Calculated properties

tetragonal ZnBeSe₂ in P4̄m2
functional: DFT (r2SCAN)
highest infrared-active longitudinal optical mode frequency: 543 cm⁻¹